Calculated properties

perovskite KCuF3 [I4/mcm]; DFT-LDA (remark: the same as without the splitting, since it is a metal in LDA); top Γ-point phonon frequency ν_max with the long-range dipole-dipole (LO-TO) correction: 483 cm⁻¹
zircon-type ScPO4 [I41/amd]; r²SCAN, harmonic; top Γ-point phonon frequency ν_max with the long-range dipole-dipole (LO-TO) correction: 1203 cm⁻¹